Calculated properties

Formula & System & Method & Oxygen-17 hyperfine interaction tensor eigenvalue closest to zero [MHz] & Intermediate-magnitude principal value of the ¹⁷O hyperfine tensor [MHz] & ¹⁷O A-tensor eigenvalue of largest magnitude [MHz] & Core-polarisation term of the isotropic ¹⁷O HFCC [MHz] \\
\hline
m-hafnia & $\mathrm{V_{O}}$-$\mathrm{Ba_{Hf}}$ complex, charge -1, spin 1/2, on the O site with 3 Hf at a mean 2.08 Å, about C1 symmetry, nucleus: O with 4 Hf at 2.14 to 2.29 Å, 2.14 Å from the atom with the most spin & HSE & -22.7 & -22.8 & -29.4 & 1.31 \\